DFT results

hybrid DFT (HSE06) run on ordered Al1.5Ga0.5NP [Cmm2] finished: formation enthalpy = -0.67 eV atom⁻¹
DFT-PBEsol run on Cs2NiPdCoS4 [C2/m] finished: formation enthalpy = -0.77 eV atom⁻¹
DFT (r2SCAN) run on GaAsO4 [I-4] finished: formation enthalpy = -1.65 eV atom⁻¹; vs measured: GaAsO4 (P3121): formation enthalpy = -240.6 kcal/mol, or -1.739 eV/atom (298 K)
WC run on Mg3BN3 [P63/m] finished: formation enthalpy = -1.11 eV atom⁻¹
r²SCAN+D3(BJ)-ATM run on Mg2CdZnSe4 [Cm] (remark: doubtful: it includes the strain energy of another functional's geometry) finished: formation enthalpy = -1.11 eV atom⁻¹
hybrid DFT (HSE06) run on MoAl4 [I4/m] finished: formation enthalpy = -0.25 eV atom⁻¹
r²SCAN+SOC run on MgInZr8Ag2 [I4/mmm] (remark: doubtful: it includes the strain energy of another functional's geometry) finished: formation enthalpy = -0.14 eV atom⁻¹
DFT (r2SCAN) run on HfZrTiN3 [P3m1] finished: formation enthalpy = -1.90 eV atom⁻¹
DFT-PBEsol run on NaPS2 [C2/c] finished: formation enthalpy = -0.59 eV atom⁻¹
r²SCAN+D4 run on Ba2LiO2Br [R-3m] finished: formation enthalpy = -2.55 eV atom⁻¹
hybrid DFT (HSE06) run on Ta4Pt3 [P6/mmm] (remark: doubtful: it includes the strain energy of another functional's geometry) finished: formation enthalpy = -0.61 eV atom⁻¹
hybrid DFT (HSE06) run on Au4Zr2Se3S3 [Cm] finished: formation enthalpy = -0.78 eV atom⁻¹
hybrid DFT (HSE06) run on LaPd4Au [Cmmm] finished: formation enthalpy = -0.74 eV atom⁻¹
MACE-MPA-0 (machine-learned potential) run on Rb3InP2 [Ibam] finished: formation enthalpy = -0.35 eV atom⁻¹
r²SCAN+D3(BJ) run on Ca2Ga2Se5 [P-3m1] finished: formation enthalpy = -1.36 eV atom⁻¹
DFT (r2SCAN) run on TiPdZn2 [F-43m] finished: formation enthalpy = -0.42 eV atom⁻¹
PET-OMat-S (machine-learned potential) run on MgTi2Pd3 [P4/mmm] finished: formation enthalpy = -0.59 eV atom⁻¹
mBEEF run on CaMgSbI [R-3m] (remark: doubtful: it includes the strain energy of another functional's geometry) finished: formation enthalpy = -1.21 eV atom⁻¹
PET-OMat-S (machine-learned potential) run on LiCoBr4 [I-4] finished: formation enthalpy = -0.83 eV atom⁻¹
AM05 run on MgScInSi [Pmmm] finished: formation enthalpy = -0.34 eV atom⁻¹
hybrid DFT (HSE06) run on HfNiGa [I4mm] finished: formation enthalpy = -0.42 eV atom⁻¹
r²SCAN+rVV10 run on LaIrGe [P4/nmm] finished: formation enthalpy = -0.87 eV atom⁻¹
r²SCAN+SOC run on ordered Si0.5Ge0.375Sn0.125 [Pm] finished: formation enthalpy = 0.08 eV atom⁻¹
DFT-PBEsol run on TaWN [P4/nmm] finished: formation enthalpy = -0.84 eV atom⁻¹